First-principles data

- α-cristobalite SiO2(101) with a surface Cl concentration of 4.9 × 10¹⁴ atoms/cm², etch step (*O)2SiCl2 + Cl2(g) → (*O)SiCl3 + *OCl (Cl2 breaking the Si-O back bond; once the site has reacted with 1 HCl), 1.63 nm² cell: transition-state theory on rev-vdW-DF2//r2SCAN+rVV10 (remark: r2SCAN+rVV10 missed its lab check on barriers; a lower path may exist) log10 of the forward rate per vacant site (s⁻¹) from the gas at a reactant partial pressure of 1 Torr and 25 °C -35.0, log10 of the forward rate per vacant site (s⁻¹) from the gas at a reactant partial pressure of 1 Torr and 250 °C -19.2, log10 of the forward rate per vacant site (s⁻¹) from the gas at a reactant partial pressure of 1 Torr and 600 °C -10.6, log10 of the rate constant in s⁻¹ for passage from the adsorbed state through the TS at 25 °C -29.3, log10 of the rate constant in s⁻¹ for passage from the adsorbed state through the TS at 250 °C -11.9, log10 of the rate constant in s⁻¹ for passage from the adsorbed state through the TS at 600 °C -2.6
- H/Ge(111), reaction GeCl2(g) + H* → GeHCl2* (insertion in a surface bond) at a surface Ge atom, 1.25 nm² cell: transition-state theory on HSE06-D3(BJ)//r2SCAN+rVV10 with a ωB97M-V cluster correction (remark: not checked against measurements) log10 of the rate in s⁻¹ per unoccupied site for gas-phase reactant at 1 Torr crossing the barrier at 300 °C -5.1, log10 of the rate in s⁻¹ per unoccupied site for gas-phase reactant at 1 Torr crossing the barrier at 400 °C -4.1, log10 of the rate in s⁻¹ per unoccupied site for gas-phase reactant at 1 Torr crossing the barrier at 500 °C -3.4, common logarithm of the rate constant in s⁻¹ for the adsorbed reactant to cross the barrier at 300 °C 2.1, common logarithm of the rate constant in s⁻¹ for the adsorbed reactant to cross the barrier at 400 °C 3.6, common logarithm of the rate constant in s⁻¹ for the adsorbed reactant to cross the barrier at 500 °C 4.8
- amorphous Si2N2O with 1.7 NH2, 3.4 OH and 3.4 NH per nm², etch step (*N)(*O)2Si(OH) + H2O(g) → (*O)2Si(OH)2 + *NH (H2O breaking the Si-N back bond, with a neighbouring group of the surface as the proton's relay), at the Si that starts bonded to O at 1.62, O at 1.63, O at 1.63 and N at 1.71 Å, whose 1.71 Å bond breaks, 1.18 nm² cell: transition-state theory on HSE06-D3(BJ)//r2SCAN+rVV10 (remark: r2SCAN+rVV10 missed its lab check on barriers; a higher saddle may lie on the way; a lower path may exist; its edge-sharing tetrahedra may be unusually reactive; one patch of a glass that a learned potential made; one site of one small amorphous model; the surface is metastable, as it has a lower form) log10 of the forward rate per vacant site (s⁻¹) from the gas at a reactant partial pressure of 1 Torr and 250 °C -3.3, log10 of the forward rate per vacant site (s⁻¹) from the gas at a reactant partial pressure of 1 Torr and 600 °C -1.5, log10 of the rate constant in s⁻¹ for passage from the adsorbed state through the TS at 25 °C -9.9, log10 of the rate constant in s⁻¹ for passage from the adsorbed state through the TS at 250 °C -0.4, log10 of the rate constant in s⁻¹ for passage from the adsorbed state through the TS at 600 °C 4.6
- hydrogen-covered AlN(000-1), reaction GaCl(g) + H* → GaHCl* (insertion in a surface bond) at a surface N atom, H on three top atoms in four, 1.00 nm² cell: transition-state theory on r2SCAN+rVV10 (remark: not checked against measurements) log10 of the gas-surface reaction rate per available site (s⁻¹) at a reactant partial pressure of 1 Torr and 1100 °C 2.0, log10 of the gas-surface reaction rate per available site (s⁻¹) at a reactant partial pressure of 1 Torr and 1350 °C 2.2, log10 of the gas-surface reaction rate per available site (s⁻¹) at a reactant partial pressure of 1 Torr and 1600 °C 2.4, lg(k/s⁻¹) for passage over the barrier from the adsorbed state at 1100 °C 7.0, lg(k/s⁻¹) for passage over the barrier from the adsorbed state at 1350 °C 7.9, lg(k/s⁻¹) for passage over the barrier from the adsorbed state at 1600 °C 8.6
- 4H-SiC(0001) with 1 ML OH (one per top Si atom), reaction O-H* + WF6 → O-WF5* + HF (first ligand exchange), 0.98 nm² cell: transition-state theory on r2SCAN+rVV10 (remark: this method missed its lab check on barriers; a lower path may exist; on the hexagonally stacked one of this polytype's two terraces) log10 of the rate in s⁻¹ per unoccupied site for gas-phase reactant at 1 Torr crossing the barrier at 100 °C -6.4, log10 of the rate in s⁻¹ per unoccupied site for gas-phase reactant at 1 Torr crossing the barrier at 200 °C -5.0, log10 of the rate in s⁻¹ per unoccupied site for gas-phase reactant at 1 Torr crossing the barrier at 300 °C -4.2, log10 of the rate in s⁻¹ per unoccupied site for gas-phase reactant at 1 Torr crossing the barrier at 400 °C -3.5, common logarithm of the rate constant in s⁻¹ for the adsorbed reactant to cross the barrier at 100 °C 0.9, common logarithm of the rate constant in s⁻¹ for the adsorbed reactant to cross the barrier at 200 °C 2.9
- β-Si3N4(0001) surface with 6.0 NH2/nm² and 6.0 NH/nm², reaction N-SiH(NMe2)2* + NH2 → N-SiH(NH2)(NMe2)* + NMe2 (ligand's substitution by a radical; following N-H* + SiH(NMe2)3 → N-SiH(NMe2)2* + HNMe2; the grafted Si is bonded to one NH of the surface), 1.50 nm² cell: transition-state theory on HSE06-D3(BJ)//r2SCAN+rVV10 (remark: not checked against measurements; a barrierless path may exist) log10 of the rate in s⁻¹ per unoccupied site for gas-phase reactant at 1 Torr crossing the barrier at 100 °C 0.0, log10 of the rate in s⁻¹ per unoccupied site for gas-phase reactant at 1 Torr crossing the barrier at 200 °C 0.4, log10 of the rate in s⁻¹ per unoccupied site for gas-phase reactant at 1 Torr crossing the barrier at 300 °C 0.7, log10 of the rate in s⁻¹ per unoccupied site for gas-phase reactant at 1 Torr crossing the barrier at 400 °C 0.9
- H-terminated Ge(001)-(2×1), reaction GeH3SiH3(g) + H* → GeH3* + SiH4(g) (exchange with a surface group; the two bonds swap partners) at a surface Sn atom next to Ge, 2.56 nm² cell: transition-state theory on HSE06-D3(BJ)//r2SCAN+rVV10 (remark: not checked against measurements) log10 of the rate in s⁻¹ per unoccupied site for gas-phase reactant at 1 Torr crossing the barrier at 300 °C -9.2, log10 of the rate in s⁻¹ per unoccupied site for gas-phase reactant at 1 Torr crossing the barrier at 400 °C -7.5, log10 of the rate in s⁻¹ per unoccupied site for gas-phase reactant at 1 Torr crossing the barrier at 500 °C -6.3, common logarithm of the rate constant in s⁻¹ for the adsorbed reactant to cross the barrier at 300 °C -2.3, common logarithm of the rate constant in s⁻¹ for the adsorbed reactant to cross the barrier at 400 °C -0.1, common logarithm of the rate constant in s⁻¹ for the adsorbed reactant to cross the barrier at 500 °C 1.6
- bare Si(111), with adatoms and rest atoms (2×2), etch step CF3I(g) → CF3 (on 1 Si) + I (on 1 Si) (CF3I breaking its C-I bond), 1.54 nm² cell: transition-state theory on RPBE//r2SCAN+rVV10 (remark: not checked against measurements) base-10 logarithm of the forward rate per unoccupied site in s⁻¹, from the gas at 1 Torr, 25 °C -3.3, base-10 logarithm of the forward rate per unoccupied site in s⁻¹, from the gas at 1 Torr, 250 °C -1.1, base-10 logarithm of the forward rate per unoccupied site in s⁻¹, from the gas at 1 Torr, 600 °C 0.3, lg(k/s⁻¹) at 25 °C, reactant already adsorbed 5.6, lg(k/s⁻¹) at 250 °C, reactant already adsorbed 8.7
- clean GaAs(111)B(2×2) slab, reaction SiH4(g) → SiH3* + H* (dissociative adsorption) at two atoms of one trimer (bare As and bare As), 1.66 nm² cell: transition-state theory on ωB97M-V//r2SCAN+rVV10 (remark: r2SCAN+rVV10 missed its lab check on barriers; a lower path may exist) log10 of the rate in s⁻¹ per unoccupied site for gas-phase reactant at 1 Torr crossing the barrier at 400 °C -12.2, log10 of the rate in s⁻¹ per unoccupied site for gas-phase reactant at 1 Torr crossing the barrier at 550 °C -9.3, log10 of the rate in s⁻¹ per unoccupied site for gas-phase reactant at 1 Torr crossing the barrier at 700 °C -7.3, common logarithm of the rate constant in s⁻¹ for the adsorbed reactant to cross the barrier at 400 °C -5.6, common logarithm of the rate constant in s⁻¹ for the adsorbed reactant to cross the barrier at 550 °C -2.5, common logarithm of the rate constant in s⁻¹ for the adsorbed reactant to cross the barrier at 700 °C -0.3
- bare GaSb(110), etch step *SbH + HF(g) → F (on 1 Ga) + *SbH-H (HF splitting its H-F bond; once the site has reacted with 1 HF), 1.58 nm² cell: transition-state theory on HSE06-D3(BJ)//r2SCAN+rVV10 (remark: not checked against measurements) log10 of the forward rate per vacant site (s⁻¹) from the gas at a reactant partial pressure of 1 Torr and 25 °C -4.5, log10 of the forward rate per vacant site (s⁻¹) from the gas at a reactant partial pressure of 1 Torr and 250 °C -1.4, log10 of the forward rate per vacant site (s⁻¹) from the gas at a reactant partial pressure of 1 Torr and 600 °C 0.4, log10 of the rate constant in s⁻¹ for passage from the adsorbed state through the TS at 25 °C -4.0, log10 of the rate constant in s⁻¹ for passage from the adsorbed state through the TS at 250 °C 3.4, log10 of the rate constant in s⁻¹ for passage from the adsorbed state through the TS at 600 °C 7.4
- adsorbate-free GaN(10-10), reaction N2H4(g) → NH2* + NH2* (dissociative adsorption; NH2 goes to the Ga atom and NH2 to the N atom) at two top atoms that face each other across a trough (bare Ga and bare N), 1.32 nm² cell: transition-state theory on rev-vdW-DF2//r2SCAN+rVV10 (remark: r2SCAN+rVV10 missed its lab check on barriers) log10 of the rate in s⁻¹ per unoccupied site for gas-phase reactant at 1 Torr crossing the barrier at 700 °C 0.5, log10 of the rate in s⁻¹ per unoccupied site for gas-phase reactant at 1 Torr crossing the barrier at 900 °C 0.9, log10 of the rate in s⁻¹ per unoccupied site for gas-phase reactant at 1 Torr crossing the barrier at 1100 °C 1.2, common logarithm of the rate constant in s⁻¹ for the adsorbed reactant to cross the barrier at 700 °C 2.9, common logarithm of the rate constant in s⁻¹ for the adsorbed reactant to cross the barrier at 900 °C 4.9, common logarithm of the rate constant in s⁻¹ for the adsorbed reactant to cross the barrier at 1100 °C 6.4
- clean InP(001)-2×4 with mixed dimers, reaction NH3(g) → NH2* + H* (dissociative adsorption; NH2 goes to the In atom and H to the P atom) at the two atoms of one dimer (bare In and bare P), 2.77 nm² cell: transition-state theory on HSE06-D3(BJ)//r2SCAN+rVV10 (remark: r2SCAN+rVV10 missed its lab check on barriers) log10 of the gas-surface reaction rate per available site (s⁻¹) at a reactant partial pressure of 1 Torr and 400 °C -1.2, log10 of the gas-surface reaction rate per available site (s⁻¹) at a reactant partial pressure of 1 Torr and 550 °C -0.4, log10 of the gas-surface reaction rate per available site (s⁻¹) at a reactant partial pressure of 1 Torr and 700 °C 0.2, lg(k/s⁻¹) for passage over the barrier from the adsorbed state at 400 °C 2.3, lg(k/s⁻¹) for passage over the barrier from the adsorbed state at 550 °C 4.1, lg(k/s⁻¹) for passage over the barrier from the adsorbed state at 700 °C 5.3